Simulation summary

ScTiRh2 (P4/mmm) by PET-OMat-S (machine-learned potential) -> lowest Γ-point phonon frequency excluding acoustic modes (imaginary reported as negative) 90.02 cm^-1